DFT results

Compound	Symmetry	Case	Theory	Remark	Result
rutile TiO2	P42/mnm	Zn on Ti's site, charge 0, atom: Zn with 5 O at 1.97 to 2.04 Å, part of the defect	r2SCAN ΔSCF	such values missed their lab check, which had only other elements	core-level Zn 2p binding-energy shift (relative to Zn on Ti's site at charge -2) 0.35 eV; initial-state part of the Zn 2p shift (relative to Zn on Ti's site at charge -2) 0.49 eV; final-state (screening) part of the Zn 2p shift (relative to Zn on Ti's site at charge -2) -0.14 eV
Ru(0001), with a quarter layer of O in hcp hollows (2×2)	-	surface Ru atom (bonded to 9 Ru, and to C of the adsorbate; 1.1 Å below the adsorbate-free surface's top heavy atom) beside reacted CF (split into CO (with O from the slab, on Ru) and F (on Ru)), coverage 0.99 per nm²	PBEsol ΔSCF on r2SCAN+rVV10 geometries	its lab check passed, but had no case like this; other products may be lower	core-level Ru 3d5/2 binding energy (from the Fermi level, calibrated to one measured line) 279.83 eV; core-level Ru 3d5/2 binding-energy shift (relative to the substrate's own line) -0.17 eV
S_Al in Al₃Ti(110) (Al-terminated, top-plane site)	-	-	r2SCAN+rVV10 on rescaled rev-vdW-DF2 geometries	the same calculation in rev-vdW-DF2 missed its lab check on pure metals	substitution energy (S taken from gaseous H2S minus H2, Al returned to solid Al) -1.09 eV
beta-trisilicon tetranitride	No. 176	interstitial silicon, charge +1, spin 1/2, about S6 symmetry, nucleus: Si with 6 N at 2.51 to 2.53 Å and 6 Si at 2.84 to 2.85 Å, part of the defect and with the most spin	PBEsol on HSE06 geometries	-	net spin on the atom (in its Voronoi cell) 0.623 electrons
low-density amorphous InGaZnO₄ (5.53 g/cm³)	-	Ga atom (neighbours O at 1.80, 1.82 and 1.86 Å; H at 1.69 Å; nearest metal Ga at 3.15 Å; 1.69 Å from the defect) at an O vacancy holding one H (charge -1; as H on metal; the missing O was bonded to 3 In and 1 Ga; nearest metals Zn at 1.4 Å, In at 1.8 Å, In at 2.3 Å, Ga at 3.0 Å and Ga at 3.5 Å)	HSE06 on r2SCAN geometries	such values missed their lab check; a learned potential made the glass; metals trap two of the electrons, and in HSE06 such forms are almost never as stable as charge +1; includes a lasting rearrangement of the glass	quadrupole coupling C_Q of ⁷¹Ga -21.5 MHz; field-gradient asymmetry η 0.78
RuCp2 adsorbed on bare α-MoO3(010)	-	adsorbed without dissociation, 0.77/nm²	RPBE-D3//r2SCAN+rVV10	not checked against measurements; the gap nearly closes, so it's sensitive to the cell and method	adsorption energy (negative if bound) -0.77 eV
monoclinic hafnium zirconate	No. 4	tungsten interstitial, ordered alloy	r²SCAN	this charge state isn't settled	distance from the W atom to its nearest neighbour, O (charge +6) 1.82 Å; distance from the W atom to its nearest neighbour, O (charge +5) 1.86 Å; distance from the W atom to its nearest neighbour, O (charge +4) 1.94 Å; distance from the W atom to its nearest neighbour, O (charge +2) 2.04 Å; distance from the W atom to its nearest neighbour, O (charge +1) 2.09 Å; distance from the W atom to its nearest neighbour, O (charge 0) 2.09 Å
Rh_W in a-Ru₄₆W₂₈N₂₆	-	averaged over the different sites	r²SCAN	not checked against measurements; a learned potential made the glass; only 2 sites gave a value	substitution energy (against bulk Rh and bulk W) 0.89 eV
reaction in water of the OH⁻ anion with the silicon nitride model compound Si(NH₂)₂F-NHSiH₃ to break the Si–N bond	-	1 M etchant, 2 more waters treated explicitly, associative channel	r2SCAN-D4/SMD//B3LYP-D4	this method missed its lab check; ωB97M-V's Si-N barriers are far below those from measured etch rates	Gibbs energy barrier at 25 °C (largest rise from the reactants or any minimum reached first) 46.5 kJ/mol; log10 of the Eyring rate per bond in s⁻¹ (25 °C, 1 mol/L of etchant) 4.6
tetragonal dimolybdenum nitride	No. 141	gold diffusing by the vacancy mechanism, occupying the Mo lattice site, associated with a missing Mo atom	r²SCAN	-	Bader charge of Au (at the transition state) -0.71 e; magnetic moment of Au (at the transition state) 0.02 μB; relaxation volume (at the transition state) 3.6 Å³; shortest Au-N distance (at the transition state) 2.47 Å; shortest Au-Mo distance (at the transition state) 2.66 Å
the aqueous half-reaction [Ce(HO2)3(H2O)4]⁺ + e⁻ ⇌ [Ce(HO2)3(H2O)3] + H2O	-	ligand, in any protonation state: peroxide	PBE0-D3(BJ)/SMD//B3LYP-D4 with no outer waters and a literature proton hydration energy	the same calculation in ωB97M-V/SMD missed its lab check; the method's mean absolute error on like measurements is 0.38 V	standard reduction potential vs SHE 0.43 V
bare Co(0001)	-	reaction Ru(dmbd)(CO)3 → Ru(CO)3* + dmbd* (Ru(dmbd)(CO)3 = tricarbonyl(2,3-dimethylbutadiene)ruthenium), 0.84 nm² cell	optB88-vdW//r2SCAN+rVV10	not checked against measurements	reaction energy (from the separated reactants to the adsorbed products) -2.57 eV
reaction of aqueous HF with Si(GeH₃)F₂-H (a cluster model of SiGe) that breaks the Si-H bond	-	1 M etchant, 3 more waters treated explicitly, associative channel	r2SCAN-D4/SMD//B3LYP-D4	this method missed its lab check; the change with temperature is unreliable	log10 of the Eyring rate per bond in s⁻¹ (80 °C, 1 mol/L of etchant) 6.5
C	Fd-3m	interstitial C next to interstitial H, charge +1, Cs symmetry	r²SCAN	-	bond length C-H (at the defect) 1.010 Å; net spin moment 0 μB
amorphous HfO₂ surface bearing 6.7 OH groups per nm²	-	reaction O-H* + MoCl5 → O-MoCl4* + HCl at a full inhibitor layer of butylphosphonic acid (bound by BuPO3H2 + OH* → PC4H10O3* + H2O; 3.3 per nm²), surface cell area 1.19 nm², p = 10 Pa	transition-state theory on r2SCAN+rVV10	not checked against measurements; a higher saddle may lie on the way; an unconfirmed saddle; one patch of a glass that a learned potential made; with estimated vibrations	Arrhenius activation energy of the reaction from the adsorbed state (400 °C) 0.69 eV; log10 of the prefactor of the reaction from the adsorbed state in s⁻¹ (400 °C) 11.8; log10 of the rate constant of the reaction from the adsorbed state in s⁻¹ (400 °C) 6.6; log10 of the reverse rate constant in s⁻¹ (400 °C) 9.4; log10 of the reaction probability per collision (400 °C) -6.7
missing oxygen atom in the amorphous Ga₂O₃ network	-	N = 180 atoms, sample 1	HSE06 (relaxed in HSE06) + transition-state theory with r2SCAN prefactors	a learned potential made the glass; not checked against measurements	log10 of the defect's diffusivity in cm²/s (at 100 °C, Fermi level at the conduction band minimum, with trapping at charge 0) -36.6; log10 of the defect's diffusivity in cm²/s (at 200 °C, Fermi level at the conduction band minimum, with trapping at charge 0) -28.8; log10 of the defect's diffusivity in cm²/s (at 300 °C, Fermi level at the conduction band minimum, with trapping at charge 0) -23.8; log10 of the defect's diffusivity in cm²/s (at 400 °C, Fermi level at the conduction band minimum, with trapping at charge 0) -20.2
the gas-phase reaction MoCl5 + Si(OH)(CH3)(OSiH3)2 → Mo(OSi(CH3)(OSiH3)2)Cl4 + HCl	-	second reactant: a molecular model of a silanol beside a methyl; surface modeled: a low-k organosilicate	transition-state theory with Eckart tunneling on ωB97M-V//ωB97X-D3(BJ)	not checked against measurements; overstated, as the saddle lies below the reactants	log10 of the reaction probability per collision (100 °C, high-pressure limit) -6.7; log10 of the reaction probability per collision (200 °C, high-pressure limit) -6.9; log10 of the reaction probability per collision (300 °C, high-pressure limit) -7.0; log10 of the reaction probability per collision (400 °C, high-pressure limit) -7.1
CH₃CH(CH₃)O* + NH₃* → CH₃CH(CH₃)OH* + NH₂* step on the (100) surface of TiN with mixed N/Ti termination	-	-	harmonic transition-state theory on r2SCAN+rVV10//rev-vdW-DF2	the same calculation in rev-vdW-DF2 missed its lab check on barriers; the saddle has no imaginary mode on a rigid slab	log10 of the forward rate constant in s⁻¹ (200 °C, per site at unit coverages) 2.3; log10 of the forward rate constant in s⁻¹ (300 °C, per site at unit coverages) 4.2; log10 of the forward rate constant in s⁻¹ (400 °C, per site at unit coverages) 5.6
Ge-doped InGaZnO₄ (R3m, 6.25% of Zn sites, 7.7×10²⁰ cm⁻³)	-	Ga and Zn ordered into separate layers, periodic impurities in the neutral charge state, lattice vectors from r2SCAN before doping, SOC off	r²SCAN	not checked against measurements	band velocity relative to the undoped band's (corrected for the array's band folding, at the Fermi surface) 1; spectral weight kept by the unfolded band (at the Fermi surface) 96 %; share of the band on Ge (at the Fermi surface) 1.1 %; share of the band on the replaced atom before doping (at the Fermi surface) 0.5 %
amorphous oxide with a metal composition of In:Ga:Zn = 5:1:3	-	O atom (neighbours In at 2.10 Å (which has 5 O), In at 2.12 Å (6 O), Zn at 2.13 Å (5 O), In at 2.14 Å (6 O)), defect-free, melt-quenched sample 4, broadened by 1 eV, energy scale aligned to the experimental peak of ZnO	LAK with a full core hole on r2SCAN geometries	not checked against measurements; a learned potential made the glass	peak cross-section of the O K-edge absorption (1st of 2 peaks) 1.06 Mb; peak cross-section of the O K-edge absorption (2nd of 2 peaks) 0.79 Mb
the gas-phase dissociative ionization e⁻ + InH(NH2) → In(NH2)⁺ + H + 2 e⁻	-	-	CCSD(T)//ωB97X-D3(BJ)	not checked against measurements	thermochemical threshold energy at 0 K 8.94 eV
gas-phase ion-pair formation e⁻ + Al(iBu)2 → Al(iBu)⁺ + iBu⁻ + e⁻	-	-	PBE0-D3(BJ)//ωB97X-D3(BJ)	not checked against measurements	thermochemical threshold energy at 0 K 8.95 eV
the aqueous oxidation of the Ge-H bond of Ge(GeH3)2F-H (a cluster model of germanium) by HO2⁻	-	3 further explicit waters, etchant at 1 mol/L, multistep oxidation	r2SCAN-D4/SMD//B3LYP-D4	this method missed its lab check; no saddle was found, so a constrained structure stands in for it	Gibbs energy of the first transition state relative to the separated reactants (Ge-O forms, 25 °C) 15.6 kJ/mol
amorphous Al₂O₃ surface bearing 7.2 OH groups per nm²	-	reaction O-H* + AlMe2(OiPr) → O-AlMe(OiPr)* + CH4 (AlMe2(OiPr) = isopropoxodimethylaluminium) at a full inhibitor layer of bis(dimethylamino)dimethylsilane (bound by SiMe2(NMe2)2 + H* → SiC4H12N* + C2H7N; 1.8 per nm²), less one molecule per cell,, slab cell with a surface area of 1.11 nm²	r2SCAN+rVV10	not checked against measurements; one patch of a glass that a learned potential made; the slab has a lower form	transition-state energy (relative to the separated reactants) -1.93 eV; activation barrier (from the adsorbed state) 0.59 eV; shift of the transition-state energy by the inhibitor (inhibited less uninhibited surface, each at its best site) -0.03 eV; reaction energy (from the separated reactants to the adsorbed products) -3.50 eV; reaction energy (from the separated reactants to the separated products) -3.31 eV
gas-phase reaction AlH3(NH2Me) → AlH3 + MeNH2	-	-	a collision-limit estimate on PBE0-D3(BJ)	not checked against measurements	log10 of an upper bound on the high-pressure rate constant in s⁻¹ (200 °C) 2.8; log10 of an upper bound on the high-pressure rate constant in s⁻¹ (300 °C) 5.3; log10 of an upper bound on the high-pressure rate constant in s⁻¹ (400 °C) 7.0
protonolysis reaction MoF₆ + (CH₃)₂NNH₂ → Mo(CH₃N(CH₃)NH)F₅ + HF in the gas phase	-	-	r2SCAN-D4//ωB97X-D3(BJ)	the same calculation in ωB97M-V missed its lab check on transition metals' reaction enthalpies	reaction enthalpy at 298 K -38.7 kJ/mol
free pair of neutral titanium and hafnium atoms	-	lowest-energy state found, μ > 0 for Hf(δ+) polarity	scalar-relativistic r2SCAN	-	dipole moment (0.7 Å apart) 0.08 D; dipole moment (0.8 Å apart) -0.70 D; dipole moment (0.9 Å apart) -0.44 D; dipole moment (1 Å apart) -0.14 D; dipole moment (1.1 Å apart) -0.04 D; dipole moment (1.2 Å apart) -0.33 D
free pair of neutral tellurium and lutetium atoms	-	lowest state found, classical two-body scattering using the repulsive portion of V(R), COM collision energy	scalar-relativistic PBE0	not checked against measurements	momentum-transfer cross section (at 100 eV) 5.69 Å²; momentum-transfer cross section (at 300 eV) 3.62 Å²; momentum-transfer cross section (at 1000 eV) 2.05 Å²; momentum-transfer cross section (at 3000 eV) 1.15 Å²
gaseous SO2Br	-	name: bromodioxosulfur	ωB97M-V//ωB97X-D3(BJ)	-	Br 4p share of the extra electron's orbital in the relaxed anion 67 %; O 2p share of the extra electron's orbital in the relaxed anion 18 %; S 3p share of the extra electron's orbital in the relaxed anion 8 %; S 3s share of the extra electron's orbital in the relaxed anion 5 %; root-mean-square radius of the extra electron's orbital in the relaxed anion 1.9 Å
aqueous equilibrium [TiO(OH)4]²⁻ + Cl⁻ + H⁺ ⇌ [TiO2Cl(OH)]²⁻ + 2 H2O	-	-	DLPNO-CCSD(T)/CBS//B3LYP-D4 plus ωB97M-V/SMD solvation with no outer waters and a literature proton hydration energy	not checked against measurements, and ωB97M-V/SMD's mean absolute error on binding constants is 8.1 log units	log10 of the equilibrium constant at 25 °C 12.9
CaF2	Fm-3m	Ge on Ca's site, with the pure elements as reservoirs	rev-vdW-DF2 with HSE06 band edges	not checked against measurements	formation energy with Fermi level in mid gap 6.14 eV; most stable charge with Fermi level in mid gap 0.00 e
a-InZnO (In:Zn = 1:3)	-	O atom (bonded to 2 In and 2 Zn; 3.54 Å from the defect) at an O vacancy (charge 0; the missing O was bonded to 2 In and 1 Zn; nearest metals Zn at 1.6 Å, In at 1.9 Å, In at 2.3 Å, Zn at 2.7 Å and Zn at 3.1 Å)	r²SCAN	not checked against measurements; a learned potential made the glass; it may ionize in a larger cell; with the core hole its sign may differ	initial-state O 1s binding-energy shift (relative to its element's mean in the defect-free film) 0.14 eV; initial-state O 1s binding-energy shift (relative to the same atom without the defect) -0.07 eV